Relaxed structures from a DFT study of an N vacancy near the interface of pseudomorphic Al0.25Ga0.75N on GaN(0001)

They can include metastable forms and reference structures, such as a clean host or a free molecule. Learned potentials proposed many of the starting structures, and made any amorphous part.

A reaction's end (Al20Ga140HN159, charge +2), relaxed in r2SCAN:
320
Lattice="12.7344 0 0 0 11.0283 0 0 0 25.7721" pbc="T T T"
N -0.001 1.841 0.721
N 3.182 1.839 0.671
N 6.366 1.84 0.719
N 9.55 1.839 0.675
N 1.588 4.594 0.721
N 4.775 4.594 0.718
N 7.957 4.594 0.721
N 11.143 4.594 0.723
N -0.001 7.352 0.675
N 3.181 7.354 0.718
N 6.366 7.352 0.674
N 9.55 7.354 0.722
N 1.592 10.11 0.718
N 4.772 10.108 0.716
N 7.96 10.108 0.719
N 11.14 10.11 0.721
Ga 1.596 0.923 1.347
Ga 4.768 0.922 1.344
Ga 7.963 0.922 1.346
Ga 11.136 0.923 1.349
Ga 3.182 3.67 1.347
Ga 9.549 3.67 1.349
Ga 1.585 6.437 1.349
Ga 4.779 6.437 1.345
Ga 7.952 6.437 1.348
Ga 11.147 6.437 1.35
Ga 0 9.185 1.347
Ga 6.365 9.185 1.345
Ga 6.365 3.676 1.358
Ga 12.733 3.677 1.362
Ga 3.183 9.191 1.356
Ga 9.549 9.191 1.359
N 1.591 0.921 3.3
N 4.771 0.92 3.297
N 7.96 0.921 3.3
N 11.139 0.922 3.303
N 3.181 3.675 3.3
N 6.365 3.677 3.307
N 9.55 3.675 3.303
N 12.732 3.677 3.311
N 1.588 6.434 3.303
N 4.775 6.435 3.297
N 7.956 6.435 3.302
N 11.143 6.434 3.304
N -0.001 9.188 3.3
N 3.182 9.191 3.304
N 6.364 9.189 3.297
N 9.549 9.19 3.307
Ga -0.001 1.839 3.937
Ga 3.183 1.838 3.936
Ga 6.364 1.837 3.931
Ga 9.548 1.839 3.94
Ga 1.591 4.595 3.937
Ga 4.772 4.597 3.932
Ga 7.958 4.595 3.935
Ga 11.14 4.596 3.939
Ga 3.183 7.353 3.932
Ga 6.364 7.354 3.934
Ga 9.55 7.352 3.936
Ga 12.732 7.353 3.94
Ga 1.591 10.11 3.932
Ga 4.774 10.111 3.933
Ga 7.955 10.11 3.931
Ga 11.142 10.11 3.931
N -0.001 1.841 5.897
N 3.183 1.838 5.89
N 6.363 1.838 5.887
N 9.548 1.841 5.898
N 1.589 4.595 5.896
N 4.772 4.597 5.888
N 7.958 4.594 5.895
N 11.14 4.596 5.901
N 3.183 7.354 5.888
N 6.363 7.354 5.889
N 9.551 7.352 5.896
N 12.731 7.353 5.898
N 1.591 10.11 5.889
N 4.773 10.111 5.889
N 7.955 10.11 5.887
N 11.141 10.11 5.887
Ga 1.594 0.918 6.518
Ga 4.773 0.918 6.521
Ga 7.951 0.918 6.515
Ga 11.141 0.917 6.514
Ga 3.184 3.675 6.517
Ga 6.361 3.675 6.515
Ga 9.549 3.678 6.526
Ga 12.732 3.678 6.527
Ga 1.594 6.436 6.515
Ga 4.772 6.434 6.52
Ga 7.953 6.436 6.513
Ga 11.14 6.433 6.527
Ga -0.001 9.196 6.516
Ga 3.183 9.191 6.52
Ga 6.363 9.192 6.519
Ga 9.548 9.195 6.515
N 1.595 0.919 8.477
N 4.772 0.92 8.481
N 7.95 0.918 8.474
N 11.141 0.915 8.474
N 3.184 3.674 8.477
N 6.358 3.674 8.476
N 9.55 3.678 8.502
N 12.729 3.679 8.505
N 1.596 6.436 8.474
N 4.772 6.433 8.479
N 7.95 6.438 8.471
N 11.14 6.433 8.502
N 0 9.198 8.476
N 3.182 9.191 8.482
N 6.362 9.191 8.478
N 9.547 9.198 8.476
Ga 0.001 1.823 9.093
Ga 3.184 1.839 9.109
Ga 6.362 1.837 9.108
Ga 9.545 1.821 9.087
Ga 1.605 4.603 9.094
Ga 4.771 4.597 9.108
Ga 7.94 4.604 9.088
Ga 11.138 4.597 9.117
Ga 0.013 7.364 9.087
Ga 3.186 7.355 9.11
Ga 6.359 7.356 9.105
Ga 9.533 7.363 9.088
Ga 1.593 10.112 9.108
Ga 4.774 10.112 9.11
Ga 7.95 10.111 9.106
Ga 11.141 10.108 9.107
N 9.543 1.808 11.047
N 7.93 4.608 11.05
N 0.022 7.372 11.048
N 9.525 7.37 11.05
N 0.003 1.812 11.059
N 3.182 1.842 11.072
N 6.363 1.838 11.072
N 1.613 4.606 11.059
N 4.768 4.6 11.072
N 3.183 7.351 11.074
N 6.361 7.354 11.065
N 1.595 10.113 11.073
N 4.775 10.112 11.072
N 7.947 10.11 11.069
N 11.143 10.109 11.073
N 11.135 4.599 11.168
Ga 0.07 3.635 11.62
Ga 9.465 3.628 11.614
Ga 11.141 6.53 11.615
Ga 1.603 0.912 11.709
Ga 4.772 0.918 11.705
Ga 7.944 0.909 11.704
Ga 11.139 0.914 11.703
Ga 3.193 3.674 11.709
Ga 6.348 3.675 11.693
Ga 1.597 6.439 11.704
Ga 4.775 6.436 11.705
Ga 7.945 6.44 11.698
Ga 0.007 9.205 11.704
Ga 3.187 9.19 11.694
Ga 6.36 9.188 11.705
Ga 9.539 9.206 11.693
N 9.511 3.623 13.62
N 0.016 3.666 13.618
N 6.364 3.677 13.647
Ga 11.113 4.611 13.58
N 11.169 6.493 13.62
N 3.182 9.19 13.648
N 9.55 9.192 13.646
N 1.616 0.943 13.68
N 4.743 0.937 13.671
N 7.99 0.937 13.669
N 11.114 0.943 13.674
N 3.174 3.643 13.68
N 1.556 6.446 13.676
N 7.929 6.45 13.666
N 4.805 6.451 13.671
N 0 9.155 13.671
N 6.366 9.154 13.67
Al 3.186 1.837 14.273
Ga 6.364 1.837 14.283
Al 9.548 1.829 14.268
Ga 12.731 1.835 14.29
Ga 1.592 4.6 14.29
Ga 4.774 4.598 14.283
Ga 7.945 4.603 14.283
Al 0.006 7.357 14.269
Ga 3.187 7.355 14.283
Al 6.364 7.354 14.271
Ga 9.537 7.36 14.282
Ga 1.594 10.108 14.283
Ga 4.775 10.108 14.284
Ga 7.954 10.109 14.284
Ga 11.142 10.107 14.282
H 11.363 4.467 15.528
N 3.19 1.834 16.17
N 9.557 1.842 16.166
N 6.373 1.872 16.243
N 4.814 4.577 16.243
N 7.942 4.574 16.243
N 6.374 7.347 16.167
N 12.733 7.346 16.167
N 3.183 7.381 16.244
N 9.561 7.38 16.243
N 1.626 10.085 16.243
N 4.747 10.086 16.243
N 7.993 10.088 16.242
N 11.115 10.094 16.244
N 0.01 1.877 16.274
N 1.562 4.566 16.274
N 11.221 4.55 16.531
Ga 1.621 0.904 16.847
Ga 4.779 0.914 16.849
Ga 7.961 0.913 16.849
Ga 3.212 3.659 16.847
Al 6.369 3.672 16.844
Ga 4.786 6.437 16.849
Ga 0.005 9.188 16.849
Al 3.189 9.185 16.844
Ga 6.369 9.18 16.849
Al 9.551 9.194 16.844
Ga 11.132 0.916 16.852
Al 0.095 3.621 16.938
Ga 9.505 3.633 16.892
Ga 1.591 6.443 16.851
Ga 7.953 6.437 16.854
Ga 11.156 6.493 16.892
N 6.369 3.674 18.735
N 3.179 9.187 18.735
N 9.559 9.191 18.735
N 1.625 0.947 18.803
N 4.744 0.936 18.803
N 8 0.938 18.804
N 11.12 0.956 18.807
N 3.176 3.632 18.803
N 9.555 3.632 18.833
N 1.545 6.435 18.806
N 4.808 6.45 18.804
N 7.93 6.451 18.808
N 11.182 6.45 18.833
N 0.001 9.148 18.805
N 6.37 9.151 18.804
Ga 0.01 1.826 19.432
Al 3.194 1.832 19.42
Ga 6.369 1.84 19.42
Al 9.548 1.828 19.436
Ga 1.609 4.594 19.433
Ga 4.788 4.597 19.422
Ga 7.934 4.6 19.437
Al 0.006 7.358 19.436
Ga 3.191 7.358 19.422
Al 6.366 7.354 19.417
Ga 9.535 7.372 19.437
Ga 1.599 10.097 19.423
Ga 4.772 10.102 19.418
Ga 7.963 10.105 19.419
Ga 11.142 10.101 19.425
Ga 11.09 4.625 19.467
N 3.185 1.837 21.299
N 9.55 1.835 21.31
N 6.367 7.35 21.3
N 0.002 7.355 21.31
N 0.001 1.885 21.362
N 6.368 1.875 21.369
N 1.551 4.57 21.362
N 4.806 4.575 21.369
N 7.926 4.577 21.379
N 11.179 4.574 21.379
N 3.181 7.387 21.368
N 9.551 7.391 21.379
N 1.624 10.093 21.369
N 4.742 10.088 21.368
N 7.992 10.089 21.369
N 11.111 10.093 21.371
Ga 1.609 0.921 21.987
Ga 4.772 0.918 21.984
Ga 7.96 0.918 21.99
Ga 11.13 0.92 21.991
Al 0.002 3.675 21.996
Ga 3.191 3.661 21.987
Al 6.364 3.672 21.988
Ga 9.538 3.658 21.998
Ga 1.586 6.444 21.99
Ga 4.783 6.437 21.986
Ga 7.948 6.439 21.994
Ga 11.151 6.452 21.999
Ga 0.001 9.188 21.993
Al 3.185 9.19 21.983
Ga 6.367 9.181 21.984
Al 9.549 9.194 21.989
N 1.624 0.941 23.931
N 4.739 0.939 23.932
N 7.993 0.939 23.936
N 11.11 0.94 23.934
N 3.18 3.637 23.93
N 9.551 3.637 23.938
N -0.001 3.676 23.873
N 6.365 3.676 23.872
N 1.556 6.45 23.933
N 4.809 6.453 23.933
N 7.923 6.453 23.938
N 11.177 6.452 23.938
N 6.367 9.15 23.932
N -0.001 9.15 23.937
N 3.181 9.19 23.869
N 9.551 9.191 23.873
Ga 0 1.843 24.55
Ga 6.366 1.842 24.545
Ga 1.588 4.592 24.549
Ga 4.779 4.594 24.545
Ga 7.951 4.594 24.549
Ga 3.184 7.357 24.544
Ga 9.548 7.359 24.549
Ga 1.596 10.107 24.545
Ga 4.771 10.106 24.542
Ga 7.961 10.107 24.546
Ga 11.138 10.107 24.549
Al 3.184 1.838 24.551
Al 9.55 1.837 24.555
Ga 11.146 4.593 24.551
Al 0.001 7.352 24.556
Al 6.365 7.353 24.553

A reaction's end (Al20Ga140HN159, charge +2), relaxed in r2SCAN:
320
Lattice="12.7344 0 0 0 11.0283 0 0 0 25.7721" pbc="T T T"
N -0.001 1.844 0.718
N 3.183 1.842 0.672
N 6.366 1.844 0.718
N 9.551 1.842 0.67
N 1.59 4.599 0.718
N 4.776 4.598 0.715
N 7.957 4.598 0.717
N 11.143 4.599 0.72
N -0.001 7.357 0.669
N 3.182 7.358 0.714
N 6.367 7.355 0.669
N 9.551 7.359 0.714
N 1.592 10.112 0.716
N 4.773 10.112 0.715
N 7.96 10.111 0.716
N 11.14 10.114 0.715
Ga 4.769 0.925 1.349
Ga 7.963 0.925 1.348
Ga 1.586 6.441 1.35
Ga 4.78 6.44 1.347
Ga 7.953 6.441 1.348
Ga -0.001 9.188 1.35
Ga 6.366 9.187 1.347
Ga 1.597 0.926 1.35
Ga 11.136 0.926 1.352
Ga 0 3.681 1.363
Ga 3.184 3.674 1.35
Ga 6.366 3.68 1.361
Ga 9.549 3.674 1.351
Ga 11.147 6.442 1.351
Ga 3.183 9.193 1.36
Ga 9.55 9.194 1.361
N 1.593 0.922 3.299
N 4.773 0.922 3.298
N 7.961 0.922 3.298
N 11.14 0.922 3.3
N -0.001 3.678 3.307
N 3.183 3.676 3.299
N 6.367 3.678 3.306
N 9.55 3.676 3.299
N 1.589 6.436 3.299
N 4.776 6.436 3.297
N 7.957 6.436 3.298
N 11.144 6.437 3.299
N -0.001 9.19 3.299
N 3.183 9.192 3.305
N 6.367 9.19 3.297
N 9.551 9.192 3.306
Ga 0 1.839 3.939
Ga 3.183 1.84 3.941
Ga 6.367 1.839 3.937
Ga 9.55 1.84 3.942
Ga 1.592 4.598 3.938
Ga 4.774 4.598 3.937
Ga 7.959 4.598 3.938
Ga 11.141 4.597 3.939
Ga 0 7.354 3.942
Ga 3.183 7.353 3.937
Ga 6.367 7.354 3.94
Ga 9.55 7.353 3.938
Ga 1.591 10.111 3.938
Ga 4.776 10.111 3.937
Ga 7.957 10.111 3.937
Ga 11.143 10.112 3.939
N 0 1.838 5.893
N 3.183 1.838 5.894
N 6.367 1.837 5.89
N 9.551 1.838 5.894
N 1.591 4.595 5.892
N 4.775 4.595 5.891
N 7.96 4.595 5.891
N 11.142 4.595 5.893
N 0 7.352 5.894
N 3.183 7.351 5.891
N 6.367 7.352 5.891
N 9.551 7.352 5.892
N 1.591 10.11 5.892
N 4.776 10.109 5.89
N 7.959 10.109 5.891
N 11.143 10.11 5.893
Ga 1.591 0.919 6.525
Ga 4.776 0.918 6.523
Ga 7.958 0.918 6.524
Ga 11.143 0.919 6.526
Ga 0 3.676 6.526
Ga 3.184 3.676 6.524
Ga 6.367 3.676 6.523
Ga 9.55 3.676 6.525
Ga 1.592 6.433 6.525
Ga 4.775 6.433 6.523
Ga 7.958 6.433 6.523
Ga 11.142 6.433 6.525
Ga 0 9.19 6.524
Ga 3.184 9.19 6.523
Ga 6.367 9.19 6.523
Ga 9.55 9.19 6.524
N 1.591 0.917 8.484
N 4.776 0.916 8.479
N 7.959 0.917 8.481
N 11.143 0.917 8.485
N 0 3.674 8.488
N 3.183 3.675 8.482
N 6.367 3.674 8.482
N 9.551 3.674 8.484
N 1.592 6.43 8.483
N 4.775 6.431 8.48
N 7.958 6.431 8.48
N 11.142 6.43 8.483
N 0 9.188 8.482
N 3.184 9.188 8.482
N 6.367 9.188 8.48
N 9.55 9.188 8.484
Ga 0 1.835 9.112
Ga 3.186 1.836 9.105
Ga 6.367 1.835 9.108
Ga 9.549 1.835 9.107
Ga 1.594 4.593 9.111
Ga 4.775 4.594 9.108
Ga 7.958 4.594 9.108
Ga 11.141 4.593 9.111
Ga 0 7.349 9.106
Ga 3.185 7.349 9.109
Ga 9.549 7.348 9.108
Ga 6.367 7.35 9.107
Ga 1.592 10.106 9.107
Ga 4.777 10.107 9.109
Ga 7.956 10.107 9.108
Ga 11.143 10.106 9.109
N 0 1.832 11.082
N 3.187 1.834 11.065
N 6.367 1.832 11.07
N 9.55 1.833 11.07
N 1.595 4.592 11.078
N 4.774 4.593 11.071
N 7.96 4.593 11.072
N 11.141 4.592 11.079
N 0.001 7.347 11.067
N 3.185 7.346 11.071
N 6.367 7.348 11.067
N 9.55 7.344 11.072
N 1.592 10.105 11.07
N 4.778 10.107 11.071
N 7.955 10.106 11.07
N 11.145 10.104 11.075
Ga 1.601 0.912 11.689
Ga 4.776 0.914 11.698
Ga 7.956 0.914 11.695
Ga 11.137 0.913 11.691
Ga 0.001 3.674 11.686
Ga 3.189 3.669 11.694
Ga 6.366 3.671 11.687
Ga 9.546 3.671 11.692
Ga 1.593 6.433 11.694
Ga 4.778 6.43 11.699
Ga 7.955 6.43 11.698
Ga 11.143 6.434 11.694
Ga 0.004 9.182 11.692
Ga 3.187 9.185 11.687
Ga 6.366 9.184 11.699
Ga 9.545 9.184 11.682
N 6.366 3.67 13.644
N 3.186 9.184 13.643
N 9.544 9.18 13.641
N 1.631 0.927 13.663
N 4.746 0.931 13.667
N 7.986 0.93 13.664
N 11.109 0.925 13.675
N 3.189 3.634 13.667
N 9.546 3.636 13.668
N 0.001 3.673 13.666
N 1.565 6.448 13.668
N 4.806 6.446 13.668
N 7.926 6.445 13.669
N 11.172 6.448 13.671
N 0.006 9.144 13.665
N 6.366 9.149 13.667
Ga 0.011 1.816 14.223
Al 9.538 1.833 14.245
Ga 1.614 4.599 14.243
Ga 11.126 4.598 14.244
Ga 11.141 10.081 14.24
Al 3.192 1.831 14.258
Ga 6.365 1.833 14.272
Ga 4.78 4.593 14.273
Ga 7.95 4.592 14.269
Al 0.003 7.344 14.258
Al 6.365 7.349 14.262
Ga 9.543 7.345 14.27
Ga 3.19 7.35 14.273
Ga 1.599 10.099 14.267
Ga 4.777 10.104 14.273
Ga 7.953 10.104 14.269
N 3.186 1.834 16.16
N 9.548 1.829 16.154
N 0.004 1.853 16.229
N 6.368 1.87 16.238
N 1.571 4.572 16.242
N 4.806 4.574 16.239
N 7.926 4.572 16.239
N 11.167 4.568 16.25
N 0.002 7.34 16.163
N 6.366 7.347 16.163
N 3.181 7.382 16.24
N 9.551 7.376 16.241
N 1.623 10.089 16.237
N 4.743 10.086 16.238
N 7.99 10.086 16.237
N 11.114 10.055 16.223
Al 0.008 3.667 16.608
Ga 11.131 0.868 16.688
Ga 1.617 0.912 16.83
Ga 4.774 0.913 16.834
Ga 7.954 0.912 16.834
Ga 3.2 3.658 16.835
Al 6.364 3.67 16.833
Ga 9.529 3.663 16.823
Ga 1.591 6.438 16.833
Ga 4.782 6.433 16.837
Ga 7.946 6.433 16.833
Ga 11.148 6.439 16.832
Ga 0.014 9.17 16.819
Al 3.187 9.185 16.833
Ga 6.363 9.178 16.835
Al 9.539 9.178 16.819
H 11.086 2.099 18.365
N 11.126 1.137 18.744
N 6.367 3.676 18.73
N 3.171 9.189 18.729
N 9.555 9.207 18.72
N 4.741 0.933 18.794
N 7.975 0.933 18.799
N 1.636 0.955 18.793
N 3.173 3.635 18.796
N 9.562 3.631 18.799
N 1.546 6.427 18.794
N 11.185 6.437 18.796
N 4.805 6.453 18.797
N 7.926 6.458 18.795
N 0.002 9.16 18.787
N 6.365 9.15 18.796
Al 3.206 1.838 19.412
Ga 6.347 1.845 19.414
Ga 1.607 4.591 19.433
Ga 4.784 4.602 19.414
Ga 7.934 4.609 19.414
Ga 11.116 4.613 19.448
Al 0.007 7.342 19.411
Ga 3.188 7.357 19.413
Al 6.361 7.356 19.408
Ga 9.537 7.352 19.413
Ga 11.141 9.99 19.437
Ga 1.605 10.112 19.418
Ga 4.768 10.102 19.41
Ga 7.944 10.105 19.416
Al 9.441 1.858 19.475
Ga 0.137 1.955 19.468
N 3.184 1.843 21.293
N 9.537 1.844 21.321
N 6.366 7.355 21.292
N 12.732 7.366 21.289
N 11.109 10.119 21.341
N 0.011 1.897 21.38
N 6.364 1.88 21.365
N 1.554 4.581 21.366
N 4.806 4.58 21.362
N 7.927 4.582 21.361
N 11.178 4.581 21.371
N 3.18 7.394 21.36
N 9.554 7.402 21.357
N 1.623 10.101 21.362
N 4.74 10.093 21.361
N 7.987 10.095 21.363
Ga 1.618 0.924 21.999
Ga 4.769 0.923 21.984
Ga 7.945 0.919 22.002
Ga 11.132 0.944 21.985
Al 0.003 3.694 22.006
Ga 3.192 3.668 21.988
Al 6.364 3.68 21.982
Ga 9.537 3.679 22.001
Ga 4.781 6.441 21.982
Ga 7.947 6.446 21.983
Ga 1.585 6.453 21.986
Ga 11.15 6.458 21.989
Ga 0.01 9.193 21.987
Al 3.186 9.194 21.979
Ga 6.36 9.182 21.982
Al 9.539 9.2 21.982
N 1.626 0.945 23.934
N 4.739 0.944 23.929
N 7.991 0.943 23.937
N 11.109 0.947 23.922
N 3.181 3.641 23.929
N 9.551 3.644 23.935
N 6.367 3.682 23.865
N 12.733 3.685 23.877
N 1.554 6.459 23.927
N 4.809 6.458 23.927
N 7.925 6.46 23.927
N 11.176 6.459 23.928
N 3.181 9.195 23.863
N 6.366 9.155 23.927
N 9.554 9.199 23.86
N 12.73 9.158 23.924
Ga 6.363 1.85 24.549
Ga 4.78 4.599 24.544
Ga 7.95 4.601 24.548
Ga 3.184 7.363 24.544
Ga 9.549 7.364 24.545
Ga 1.597 10.11 24.548
Ga 4.77 10.111 24.544
Ga 7.96 10.109 24.547
Ga 11.137 10.114 24.548
Ga 0.001 1.849 24.551
Al 3.185 1.844 24.556
Al 9.549 1.843 24.555
Ga 1.59 4.6 24.551
Ga 11.145 4.601 24.554
Al -0.001 7.358 24.553
Al 6.365 7.357 24.55

A reaction's end (Al20Ga140HN159, charge +2), relaxed in r2SCAN:
320
Lattice="12.7344 0 0 0 11.0283 0 0 0 25.7721" pbc="T T T"
N -0.001 1.841 0.717
N 3.182 1.838 0.672
N 6.366 1.84 0.715
N 9.55 1.838 0.672
N 1.588 4.594 0.717
N 4.776 4.594 0.716
N 7.957 4.594 0.716
N 11.144 4.594 0.717
N -0.001 7.353 0.672
N 3.182 7.354 0.716
N 6.366 7.352 0.668
N 9.55 7.354 0.716
N 1.592 10.109 0.717
N 4.772 10.108 0.714
N 7.96 10.108 0.714
N 11.14 10.109 0.717
Ga 4.769 0.922 1.348
Ga 7.962 0.922 1.348
Ga 4.78 6.437 1.349
Ga 7.952 6.437 1.349
Ga 6.366 9.184 1.346
Ga 1.596 0.922 1.351
Ga 11.136 0.922 1.351
Ga 3.183 3.67 1.35
Ga 6.366 3.676 1.36
Ga 9.549 3.67 1.35
Ga 12.733 3.676 1.364
Ga 1.586 6.437 1.351
Ga 11.146 6.437 1.351
Ga 3.183 9.191 1.361
Ga 9.549 9.191 1.36
Ga 12.733 9.185 1.351
N 1.592 0.92 3.3
N 4.772 0.92 3.298
N 7.96 0.92 3.298
N 11.14 0.92 3.3
N 3.182 3.674 3.3
N 6.366 3.676 3.305
N 9.55 3.674 3.3
N 12.733 3.676 3.308
N 1.588 6.434 3.3
N 4.776 6.434 3.298
N 7.956 6.434 3.298
N 11.143 6.434 3.3
N 3.182 9.19 3.306
N 6.366 9.188 3.297
N 9.55 9.19 3.306
N 12.733 9.188 3.3
Ga -0.001 1.837 3.941
Ga 3.183 1.838 3.942
Ga 6.366 1.837 3.937
Ga 9.549 1.838 3.942
Ga 1.591 4.596 3.94
Ga 4.773 4.596 3.938
Ga 7.959 4.596 3.938
Ga 11.14 4.596 3.94
Ga -0.001 7.352 3.943
Ga 3.182 7.351 3.938
Ga 6.366 7.353 3.94
Ga 9.55 7.351 3.938
Ga 1.59 10.11 3.939
Ga 4.775 10.11 3.937
Ga 7.957 10.11 3.937
Ga 11.142 10.11 3.939
N -0.001 1.839 5.895
N 3.182 1.838 5.895
N 6.366 1.838 5.89
N 9.55 1.838 5.895
N 1.59 4.595 5.894
N 4.773 4.595 5.892
N 7.959 4.595 5.892
N 11.142 4.595 5.894
N -0.001 7.351 5.896
N 3.182 7.352 5.892
N 6.366 7.352 5.892
N 9.55 7.352 5.892
N 1.59 10.11 5.893
N 4.775 10.109 5.89
N 7.957 10.109 5.89
N 11.142 10.11 5.893
Ga 1.59 0.919 6.527
Ga 4.775 0.918 6.523
Ga 7.957 0.918 6.523
Ga 11.142 0.919 6.527
Ga 3.182 3.677 6.527
Ga 6.366 3.676 6.523
Ga 9.55 3.677 6.527
Ga 12.733 3.676 6.529
Ga 1.591 6.432 6.527
Ga 4.774 6.433 6.524
Ga 7.957 6.433 6.523
Ga 11.141 6.432 6.527
Ga -0.001 9.191 6.524
Ga 3.183 9.19 6.523
Ga 6.366 9.191 6.523
Ga 9.549 9.19 6.523
N 1.589 0.92 8.486
N 4.775 0.919 8.48
N 7.957 0.919 8.48
N 11.143 0.92 8.486
N 3.181 3.677 8.486
N 6.366 3.676 8.482
N 9.551 3.677 8.486
N 12.733 3.676 8.492
N 1.591 6.431 8.486
N 4.774 6.433 8.48
N 7.957 6.433 8.48
N 11.141 6.431 8.486
N 3.183 9.19 8.483
N 6.366 9.19 8.48
N 9.549 9.19 8.483
N 12.733 9.19 8.481
Ga -0.001 1.838 9.117
Ga 3.185 1.837 9.106
Ga 6.366 1.837 9.109
Ga 9.547 1.837 9.106
Ga 1.591 4.595 9.116
Ga 4.775 4.597 9.108
Ga 7.957 4.597 9.108
Ga 11.141 4.595 9.117
Ga -0.001 7.353 9.107
Ga 3.185 7.352 9.109
Ga 6.366 7.353 9.107
Ga 9.547 7.352 9.109
Ga 1.59 10.108 9.109
Ga 4.776 10.11 9.109
Ga 7.956 10.11 9.109
Ga 11.142 10.108 9.109
N -0.001 1.838 11.089
N 3.185 1.837 11.067
N 6.366 1.836 11.071
N 9.547 1.837 11.067
N 1.591 4.595 11.089
N 4.774 4.598 11.071
N 7.958 4.598 11.071
N 11.141 4.595 11.089
N -0.001 7.354 11.068
N 3.185 7.35 11.071
N 6.366 7.352 11.067
N 9.547 7.35 11.071
N 1.589 10.108 11.072
N 4.777 10.11 11.071
N 7.955 10.11 11.071
N 11.143 10.108 11.072
Ga 1.6 0.915 11.691
Ga 4.776 0.918 11.699
Ga 7.956 0.918 11.699
Ga 11.132 0.915 11.691
Ga 3.191 3.671 11.691
Ga 6.366 3.675 11.687
Ga 9.541 3.671 11.691
Ga 12.733 3.676 11.701
Ga 1.591 6.443 11.692
Ga 4.778 6.435 11.699
Ga 7.954 6.435 11.699
Ga 11.14 6.443 11.692
Ga -0.001 9.191 11.698
Ga 3.186 9.191 11.687
Ga 6.366 9.188 11.7
Ga 9.546 9.191 11.687
N 6.366 3.674 13.643
N 3.186 9.191 13.644
N 9.546 9.191 13.644
N 1.63 0.929 13.665
N 4.745 0.936 13.667
N 7.987 0.936 13.667
N 11.102 0.929 13.665
N 3.193 3.637 13.665
N 9.539 3.637 13.665
N 12.733 3.676 13.708
N 1.563 6.462 13.666
N 4.806 6.451 13.669
N 7.926 6.45 13.669
N 11.169 6.462 13.666
N 6.366 9.154 13.668
N 12.733 9.156 13.669
Ga -0.001 1.791 14.227
Ga 1.631 4.618 14.227
Ga 11.1 4.618 14.227
Al 3.19 1.834 14.259
Ga 6.366 1.836 14.273
Al 9.542 1.834 14.259
Ga 4.784 4.598 14.272
Ga 7.947 4.598 14.272
Al -0.001 7.358 14.259
Ga 3.193 7.359 14.272
Al 6.366 7.354 14.263
Ga 9.539 7.359 14.272
Ga 1.596 10.1 14.272
Ga 4.778 10.11 14.274
Ga 7.954 10.11 14.274
Ga 11.136 10.1 14.272
N 3.182 1.838 16.163
N 9.55 1.838 16.163
N -0.001 1.853 16.236
N 6.366 1.873 16.238
N 1.577 4.587 16.237
N 4.805 4.577 16.239
N 7.927 4.577 16.239
N 11.155 4.588 16.237
N -0.001 7.352 16.163
N 3.183 7.388 16.24
N 6.366 7.352 16.164
N 9.55 7.388 16.239
N 1.622 10.091 16.239
N 4.744 10.092 16.238
N 7.988 10.092 16.238
N 11.11 10.091 16.239
Al 12.733 3.676 16.414
Ga 1.611 0.914 16.826
Ga 4.775 0.918 16.837
Ga 7.957 0.918 16.837
Ga 11.121 0.914 16.826
Ga 3.198 3.661 16.825
Al 6.366 3.673 16.829
Ga 9.534 3.661 16.826
Ga 4.784 6.438 16.835
Ga 7.948 6.438 16.835
Ga 1.587 6.453 16.826
Ga 11.145 6.453 16.826
Al 3.187 9.192 16.829
Ga 6.366 9.184 16.837
Al 9.544 9.192 16.829
Ga 12.733 9.188 16.835
N 6.366 3.67 18.725
N 3.181 9.194 18.725
N 9.55 9.193 18.725
N 4.737 0.941 18.797
N 7.995 0.94 18.797
N 11.111 0.949 18.791
N 1.621 0.95 18.791
N 3.171 3.633 18.791
N 9.561 3.633 18.791
N 1.549 6.446 18.791
N 11.183 6.445 18.791
N 4.806 6.451 18.798
N 7.926 6.45 18.798
N 12.733 9.149 18.798
N 6.366 9.153 18.797
H 12.729 3.668 18.899
Al 3.191 1.833 19.417
Ga 6.366 1.838 19.411
Al 9.541 1.833 19.417
Ga 4.804 4.598 19.413
Ga 7.928 4.598 19.413
Al -0.001 7.357 19.417
Ga 3.204 7.377 19.413
Al 6.366 7.357 19.407
Ga 9.528 7.376 19.413
Ga 1.603 10.084 19.414
Ga 4.775 10.109 19.41
Ga 7.957 10.109 19.41
Ga 11.128 10.084 19.414
Ga -0.001 1.675 19.474
Ga 1.741 4.681 19.476
Ga 10.995 4.679 19.475
N 3.182 1.838 21.295
N 9.55 1.838 21.295
N -0.001 7.354 21.295
N 6.366 7.35 21.292
N -0.001 1.88 21.363
N 6.366 1.875 21.362
N 1.555 4.575 21.363
N 4.804 4.574 21.36
N 7.927 4.574 21.36
N 11.177 4.575 21.363
N 3.179 7.389 21.36
N 9.553 7.389 21.36
N 1.623 10.094 21.361
N 4.741 10.089 21.361
N 7.991 10.089 21.361
N 11.109 10.094 21.361
Ga 1.617 0.917 21.997
Ga 4.774 0.918 21.982
Ga 7.958 0.918 21.982
Ga 11.115 0.917 21.997
Ga 3.2 3.656 21.998
Al 6.366 3.672 21.981
Ga 9.532 3.656 21.997
Al 12.733 3.677 21.986
Ga 4.784 6.439 21.982
Ga 7.948 6.438 21.982
Ga 1.582 6.458 21.998
Ga 11.15 6.458 21.997
Al 3.186 9.192 21.981
Ga 6.366 9.181 21.979
Al 9.546 9.192 21.981
Ga 12.733 9.189 21.986
N 1.624 0.94 23.932
N 4.739 0.94 23.928
N 7.993 0.94 23.928
N 11.108 0.94 23.932
N 3.181 3.636 23.932
N 9.551 3.636 23.931
N 6.366 3.677 23.864
N 12.733 3.676 23.86
N 1.555 6.452 23.932
N 4.808 6.453 23.927
N 7.924 6.453 23.927
N 11.177 6.452 23.932
N 3.181 9.19 23.864
N 6.366 9.15 23.926
N 9.551 9.19 23.864
N 12.733 9.15 23.929
Ga 6.366 1.843 24.544
Ga 4.781 4.595 24.547
Ga 7.95 4.595 24.547
Ga 3.186 7.359 24.547
Al 6.366 7.354 24.549
Ga 9.546 7.359 24.547
Ga 1.596 10.104 24.548
Ga 4.771 10.106 24.543
Ga 7.961 10.107 24.543
Ga 11.136 10.104 24.548
Ga -0.001 1.843 24.55
Al 3.185 1.837 24.556
Al 9.547 1.837 24.556
Ga 1.586 4.593 24.55
Ga 11.145 4.593 24.55
Al -0.001 7.354 24.557
